Calculated properties

Task: estimate the DFT-r2SCAN result for an O atom (bonded to 1 Ga and 3 Zn; 3.32 Å from the defect) at an O vacancy (charge +2; the missing O was bonded to 1 In, 2 Ga and 1 Zn; nearest metals In at 2.3 Å, Zn at 2.3 Å, Ga at 2.4 Å, Ga at 2.7 Å and Ga at 2.9 Å) in a-InGaZnO4 (remark: such values missed their lab check; a learned potential made the glass; includes a lasting rearrangement of the glass).
Answer: electric quadrupole coupling constant C_Q of the O-17 nucleus -3.83 MHz and electric field gradient asymmetry parameter 0.72